Compound; Case; Method; Remark; Result
Al(C2H5)3I* → Al(C2H5)2I* + C2H5* on Al-terminated Al3Ti(110); -; RPBE//rev-vdW-DF2; the saddle is mainly another motion than the bond's breaking; activation barrier from the adsorbed reactant 0.37 eV
C54-TiSi2(111), Si-terminated: cyclo[CH(SiH2)CHCHCHCH]* → cyclo[CH(SiH)CHCHCHCH]* + H*; -; optB88-vdW//rev-vdW-DF2; the same calculation in rev-vdW-DF2 missed its lab check; activation barrier from the adsorbed reactant 0.29 eV
N atom transfer from adsorbed CCN to the Si-terminated NbSi2(10-12) surface, leaving C2*; -; optB88-vdW//rev-vdW-DF2; "the same calculation in rev-vdW-DF2 missed its lab check; the surface itself rearranges"; activation barrier from the adsorbed reactant 1.13 eV
CH3N(CH)CCH(a) → CH3NCCH(a) + CH(a), CoAl(110), Al/Co termination; -; r2SCAN+rVV10//rev-vdW-DF2; "the same calculation in rev-vdW-DF2 missed its lab check; the slab's lower magnetic state isn't used"; activation barrier from the adsorbed reactant 0.62 eV
Mo(CH3C(O)CC(CH3)O)* → Mo* + CH3C(O)CC(CH3)O* on Mo(110); -; RPBE//rev-vdW-DF2; -; activation barrier from the adsorbed reactant 0.62 eV
reaction Ru(CH3NC(CH3)NCH2)* → Ru* + CH3NC(CH3)NCH2* on Ru/Si-terminated CsCl-type RuSi(110); -; optB88-vdW//rev-vdW-DF2; "the same calculation in rev-vdW-DF2 missed its lab check; the saddle is mainly another motion than the bond's breaking"; activation barrier from the adsorbed reactant 1.39 eV
the reaction Ir(acac)* → Ir(CH3C(O)CHC(CH2)O)* + H* on Si-terminated IrSi(011) (axes b < a < c); acac: acetylacetonate; rev-vdW-DF2; this method missed its lab check; activation barrier from the adsorbed reactant 0.68 eV
the reaction AlH2(N(CH3)2)* → AlH2* + N(CH3)2* on Al/Rh-terminated RhAl(110); -; optB88-vdW//rev-vdW-DF2; the same calculation in rev-vdW-DF2 missed its lab check; "activation barrier from the adsorbed reactant 0.81 eV; energy of the transition state relative to the gas-phase reactant -2.21 eV"
Ir(CH2CHCH2)(CO)(a) → Ir(CH2CHCH2)(a) + CO(a), IrAl(110), Al/Ir termination; -; rev-vdW-DF2; this method missed its lab check; activation barrier from the adsorbed reactant 0.61 eV
CH2CO* dissociation into CH2* and CO* on Rh(111); -; rev-vdW-DF2; this method missed its lab check; "activation barrier from the adsorbed reactant 0.52 eV; energy of the transition state relative to the gas-phase reactant -1.26 eV"
the reaction AlH2(N(CH3)3)* → AlH2* + N(CH3)3* on Al/Ni-terminated NiAl(110); -; optB88-vdW//rev-vdW-DF2; the same calculation in rev-vdW-DF2 missed its lab check; activation barrier from the adsorbed reactant 0.69 eV
H atom transfer from adsorbed RuHF4 to the Al-terminated RuAl(100) surface, leaving RuF4*; -; optB88-vdW//rev-vdW-DF2; the same calculation in rev-vdW-DF2 missed its lab check; activation barrier from the adsorbed reactant 0.60 eV
*Mo(H2O)N → *MoN + *H2O on β-Mo2N(001) (Mo/N-terminated); -; RPBE//rev-vdW-DF2; -; activation barrier from the adsorbed reactant 0.59 eV
surface reaction Ti(CH3)Cl* → Ti(CH3)* + Cl* on the Al-terminated γ-TiAl(110) surface; -; r2SCAN+rVV10//rev-vdW-DF2; "the same calculation in rev-vdW-DF2 missed its lab check; the energy of spin polarization is rev-vdW-DF2's; the slab's lower magnetic state isn't used"; activation barrier from the adsorbed reactant 1.11 eV
reaction Ti(N(CH3)2)N* → Ti(N(CH3)2)* + N* on N/Ti-terminated TiN(100); -; rev-vdW-DF2; this method missed its lab check; activation barrier from the adsorbed reactant 3.22 eV
decomposition SiCl2CH3* → SiClCH3* + Cl* over Si-terminated PtSi(011), indexed with b < a < c; -; rev-vdW-DF2; this method missed its lab check; activation barrier from the adsorbed reactant 0.41 eV